DFT results

* low-density a-InGaZnO4 (ρ = 4.75 g/cm³), O atom (neighbours Ga at 1.84 Å (which has 4 O), Zn at 1.89 Å (3 O), In at 2.09 Å (4 O); 2.82 Å from the defect) at an O vacancy (charge +2; the missing O was bonded to 1 In, 1 Ga and 1 Zn; nearest metals In at 2.3 Å, Zn at 2.4 Å, Ga at 2.7 Å, Zn at 2.9 Å and Zn at 3.5 Å): HSE06 ΔSCF on r2SCAN geometries (remark: not checked against measurements; a learned potential made the glass; includes a lasting rearrangement of the glass; without the cell's charged background, about 0.2 eV higher per unit of positive charge) oxygen 1s core-level binding energy minus its mean value in the film without defects 1.03 eV
* amorphous SiO2 on an amorphous InGaZnO4 substrate (structural model 2), O atom (bonded to 1 Si at 1.61 Å, 1 Zn at 1.96 Å and 1 In at 2.31 Å; 0.1 Å into the amorphous SiO2 from the interface) in a stack: PBEsol ΔSCF on HSE06 geometries (remark: atoms' shifts narrowly missed their lab check; one small model of the interface; includes this model's interface dipole) ΔBE(O 1s) vs. the amorphous InGaZnO4 interior mean 0.29 eV, initial-state O 1s core-level shift with respect to the average line position inside the a-InGaZnO4 -0.50 eV, core-hole screening contribution to the O 1s shift with respect to the average line in the interior of the amorphous InGaZnO4 0.79 eV
* amorphous 3:1:2 indium-gallium-zinc oxide, O atom (neighbours Zn at 1.89 Å (which has 4 O), Zn at 1.99 Å (5 O), In at 2.15 Å (5 O), In at 2.39 Å (4 O); 3.57 Å from the defect) at an O vacancy (charge 0; the missing O was bonded to 2 In and 1 Ga; nearest metals In at 1.7 Å, In at 1.9 Å, Ga at 2.3 Å, In at 3.3 Å and In at 3.7 Å): LAK ΔSCF on r2SCAN geometries (remark: not checked against measurements; a learned potential made the glass; it may ionize in a larger cell) oxygen 1s core-level binding energy minus its mean value in the film without defects -0.51 eV
* amorphous 10:1:1 indium-gallium-zinc oxide, O atom (neighbours In at 2.11 Å (which has 6 O), In at 2.13 Å (4 O), In at 2.18 Å (6 O), In at 2.26 Å (5 O); 2.7 Å from the defect) at an O vacancy holding two H (charge 0; as two H on metals; the missing O was bonded to 4 In; nearest metals In at 2.1 Å, In at 2.2 Å, In at 2.3 Å, In at 2.3 Å and In at 3.4 Å): LAK ΔSCF on r2SCAN geometries (remark: not checked against measurements; a learned potential made the glass) oxygen 1s core-level binding energy minus its mean value in the film without defects 0.11 eV
* amorphous ternary oxide containing indium and zinc in a mole ratio of 1 to 2, O atom (neighbours Zn at 2.02 Å (which has 4 O), Zn at 2.06 Å (4 O), Zn at 2.08 Å (4 O), In at 2.13 Å (5 O); 2.32 Å from the defect) at an O vacancy (charge +2; the missing O was bonded to 3 In and 2 Zn; nearest metals Zn at 2.2 Å, In at 2.4 Å, In at 2.4 Å, Zn at 2.4 Å and In at 2.6 Å): r2SCAN ΔSCF (remark: not checked against measurements; a learned potential made the glass; without the cell's charged background, about 0.2 eV higher per unit of positive charge) oxygen 1s core-level binding energy minus its mean value in the film without defects 0.51 eV
* stack of HfO2 (monoclinic, (010) orientation) between TiN(001) electrodes with its oxygen content raised by 7.5 atoms/nm², O atom (bonded to 1 Al at 1.87 Å and 3 Hf at 2.18 to 2.21 Å; bonded to the added Al; 4.4 Å into the monoclinic HfO2(010) from the electrode's outer plane) at Al on Hf's site (3.4 Å into the monoclinic HfO2(010) from the electrode's outer plane) in a stack: LAK ΔSCF on r2SCAN geometries (remark: atoms' shifts narrowly missed their lab check; one small model of the interface) O 1s BE shift vs. the same atom without the defect 0.56 eV
* alpha-quartz SiO2 (P3221), Al on Si's site next to S on O's site, charge -1, atom: O with 1 Si at 1.58 Å and 1 Al at 1.73 Å, 1.7 Å from the defect: HSE06 ΔSCF on r2SCAN geometries (remark: such values missed their lab check) O 1s core-level shift relative to the perfect crystal -2.30 eV
* SiO2/GaN stack with interfaces on the polar GaN faces, O atom (bonded to 1 H at 1.03 Å, 1 Si at 1.65 Å and 1 Ga at 1.94 Å; bonded to the added H; 1.8 Å into the amorphous SiO2 from the interface at the N face (000-1) of GaN) at interstitial H (charge +1; 2.4 Å into the amorphous SiO2 from the interface at the N face (000-1) of GaN) in a stack: HSE06 ΔSCF (remark: atoms' shifts narrowly missed their lab check; one small model of the interface) O 1s core-level shift with respect to the mean binding energy in the interior of a-SiO2 without the defect 1.74 eV